## amorphous Nb$_2$O$_5$-SiO$_2$-GeO$_2$ (29.8 mol% GeO$_2$ and 24.2 mol% Nb$_2$O$_5$, balance SiO$_2$)
r²SCAN+rVV10 results
remark: a learned potential made the glass; the cells have voids
mass density (ρ): 3.24 g/cm³

## amorphous ZnO-ZrO$_2$-In$_2$O$_3$ (22.9 mol% ZrO$_2$ and 4.2 mol% In$_2$O$_3$, balance ZnO)
r²SCAN+rVV10 results
remark: a learned potential made the glass
mass density (ρ): 5.596 g/cm³
elastic modulus (E): 97.869 GPa
average cation coordination number: 4.719
average bond length: 2.038 Å
ΔE$_f$: -2.139 eV atom⁻¹

## amorphous In$_{0.93}$Si$_{0.07}$O$_{1.535}$
r²SCAN+rVV10 results
remark: a learned potential made the glass
average Born effective charge of In: 3.25 e
average Born effective charge of O: -2.12 e
average Born effective charge of Si: 3.24 e

## amorphous Si$_{0.86}$Ca$_{0.08}$B$_{0.06}$O$_x$N$_y$ (N/(N+O) = 0.35)
r²SCAN+rVV10 results
remark: a learned potential made the glass
mass density (ρ): 2.614 g/cm³
elastic modulus (E): 115.759 GPa
average cation coordination number: 4.095
average bond length: 1.753 Å
ΔE$_f$: -2.222 eV atom⁻¹

## amorphous Ge$_{23}$Si$_{37}$Te$_{40}$
r²SCAN+rVV10 results
remark: a learned potential made the glass; its conductivities tend to be high
300 K min. thermal conductivity (Cahill-Pohl): 0.39 W m-1 K-1
high-temperature limit of the Cahill-Pohl minimum thermal conductivity: 0.40 W m-1 K-1
longitudinal sound velocity: 3.18 km s⁻¹
transverse speed of sound: 1.83 km s⁻¹

## amorphous Sb34Ge29Te37
r²SCAN+rVV10 results
remark: a learned potential made the glass; this method failed its lab check; its conductivities tend to be low
diffuson thermal conductivity (Allen-Feldman) at 300 K: 0.158 W m-1 K-1
thermal diffusivity (300 K): 0.124 mm²/s

## amorphous In$_{0.94}$W$_{0.06}$O$_{1.59}$
r2SCAN results
remark: a learned potential made the glass
static relative permittivity ε$_r$: 15.960

## amorphous La$_{0.1818}$Hf$_{0.1818}$O$_{0.6364}$, Cl-on-O substitution, averaged over sites, E$_F$ = E$_{VBM}$, relative to Cl$_2$ and O$_2$ molecules
r2SCAN results
remark: the same calculation in HSE06 failed its lab check; a learned potential made the glass
formation energy of the +1 charge state: -0.72 eV
formation energy of the 0 charge state: 3.04 eV
formation energy of the -1 charge state: 6.92 eV

## amorphous Bi50La50 oxide
r²SCAN+rVV10 results
remark: a learned potential made the glass
constant-volume specific heat (harmonic approximation, 500 K): 0.296 kJ/(kg K)
constant-volume specific heat (harmonic approximation, 600 K): 0.302 kJ/(kg K)

## amorphous Ta$_2$O$_5$-ZrO$_2$-SiO$_2$ (40 mol% ZrO$_2$ and 11.9 mol% SiO$_2$, balance Ta$_2$O$_5$)
r²SCAN+rVV10 results
remark: a learned potential made the glass
300 K min. thermal conductivity (Cahill-Pohl): 0.83 W m-1 K-1
high-temperature limit of the Cahill-Pohl minimum thermal conductivity: 0.90 W m-1 K-1
longitudinal sound velocity: 4.39 km s⁻¹
transverse speed of sound: 2.37 km s⁻¹

## amorphous Ge$_{30}$Sb$_{18}$Te$_{52}$
r²SCAN+rVV10 results
remark: a learned potential made the glass; its conductivities tend to be high
300 K min. thermal conductivity (Cahill-Pohl): 0.27 W m-1 K-1
high-temperature limit of the Cahill-Pohl minimum thermal conductivity: 0.28 W m-1 K-1
longitudinal sound velocity: 2.41 km s⁻¹
transverse speed of sound: 1.32 km s⁻¹

## amorphous Nb$_2$O$_5$-TiO$_2$ (34.2 mol% Nb$_2$O$_5$, balance TiO$_2$)
r²SCAN+rVV10 results
remark: a learned potential made the glass
300 K min. thermal conductivity (Cahill-Pohl): 0.99 W m-1 K-1
high-temperature limit of the Cahill-Pohl minimum thermal conductivity: 1.1 W m-1 K-1
longitudinal sound velocity: 5.34 km s⁻¹
transverse speed of sound: 2.89 km s⁻¹